Computed values

Formula, Space group, Case, Theory, Result
MnNi7, Fm-3m, -, "r2SCAN, with independent particles", imaginary part of the film's refractive index at 193 nm 1.89; film n at 193 nm 0.95
NaVO2, R-3m, -, r2SCAN+U, computed energy band gap 1.0 eV
Ba8Bi4O3, C2, (11-3) surface plane, r2SCAN+rVV10, surface energy γ 0.5 J m-2
HfCoAl2, Cmcm, -, "r2SCAN, with independent particles", imaginary part of the film's refractive index at 365 nm 2.30; film n at 365 nm 2.52
Sr2Ti3O8, Cmm2, -, HSE06, high-frequency dielectric constant 4.69; frequency of the softest optical mode at the Brillouin-zone center 86 cm-1; highest Γ-point phonon frequency including LO–TO splitting 885 cm-1
SrCu2O3, Cmmm, -, r²SCAN, formation energy from the elements -1.5 eV per atom
Sr2Cu2ZrS5, C2/m, -, r²SCAN, formation energy from the elements -1.6 eV per atom
Ba3SrRe2O9, P-3m1, -, r²SCAN, computed energy band gap 0.0 eV
tau-boride Co21Al2B6, -, -, r²SCAN, compression modulus 231 GPa
Al4TiO8, C2/m, -, r2SCAN+rVV10, shear modulus 104 GPa; Young's modulus 264 GPa
AgInSnS4, Imma, -, DD-r2SCANH with spin-orbit coupling, computed energy band gap 1.7 eV
AgMg2GaSe4, Pmn21, -, r²SCAN, V/N 26 A^3/atom